Calculated properties

r²SCAN run on amorphous InGaZnO4 of low density (4.75 g/cm³), Zn atom (bonded to 3 O and 1 H; to 3 O without the defect; 1.69 Å from the defect) at an O vacancy holding one H (charge -1; as H on metal; the missing O was bonded to 2 Ga and 1 Zn; nearest metals Zn at 1.7 Å, Ga at 1.7 Å, Ga at 2.9 Å, Ga at 3.5 Å and In at 3.8 Å) (remark: not checked against measurements; a learned potential made the glass; metals trap two of the electrons, and in HSE06 such forms are almost never as stable as charge +1; without the cell's charged background, about 0.2 eV higher per unit of positive charge; with the core hole its sign may differ) finished: initial-state Zn 1s binding-energy shift (relative to its element's mean in the defect-free film) = 0.29 eV, initial-state Zn 1s binding-energy shift (relative to the same atom without the defect) = 0.10 eV
r²SCAN run on amorphous In-Ga-Zn oxide (In:Ga:Zn = 1:1:2), Zn atom (neighbours O at 1.86, 1.90 and 1.96 Å; nearest metal Zn at 2.72 Å; 2.11 Å from the defect) at an O vacancy (charge +2; the missing O was bonded to 2 In and 2 Zn; nearest metals Zn at 2.1 Å, In at 2.1 Å, In at 2.5 Å, Zn at 2.7 Å and Zn at 3.3 Å) (remark: not checked against measurements; a learned potential made the glass; without the cell's charged background, about 0.2 eV higher per unit of positive charge; with the core hole its sign may differ) finished: initial-state Zn 1s binding-energy shift (relative to its element's mean in the defect-free film) = 1.13 eV, initial-state Zn 1s binding-energy shift (relative to the same atom without the defect) = 0.88 eV
r²SCAN run on amorphous mixed oxide of indium, gallium and zinc in the atomic proportions 1:3:6, Zn atom (bonded to 4 O; to 3 O without the defect; 3.46 Å from the defect) at interstitial H (charge +1; as a hydroxyl; nearest metals Zn at 2.5 Å, In at 2.5 Å, Zn at 2.8 Å, In at 2.8 Å and Zn at 2.8 Å) (remark: not checked against measurements; a learned potential made the glass; without the cell's charged background, about 0.2 eV higher per unit of positive charge; with the core hole its sign may differ) finished: initial-state Zn 1s binding-energy shift (relative to its element's mean in the defect-free film) = 0.26 eV, initial-state Zn 1s binding-energy shift (relative to the same atom without the defect) = -0.31 eV
r²SCAN run on amorphous mixed oxide of indium, gallium and zinc in the atomic proportions 1:1:4, Zn atom (bonded to 5 O; 3.44 Å from the defect) at an O vacancy holding one H (charge -1; as H on metal; the missing O was bonded to 1 In, 1 Ga and 2 Zn; nearest metals Zn at 1.6 Å, In at 1.6 Å, Zn at 2.1 Å, Zn at 2.4 Å and Ga at 2.9 Å) (remark: not checked against measurements; a learned potential made the glass; it may ionize in a larger cell; metals trap two of the electrons, and in HSE06 such forms are almost never as stable as charge +1; without the cell's charged background, about 0.2 eV higher per unit of positive charge; with the core hole its sign may differ) finished: initial-state Zn 1s binding-energy shift (relative to its element's mean in the defect-free film) = -0.01 eV, initial-state Zn 1s binding-energy shift (relative to the same atom without the defect) = 0.08 eV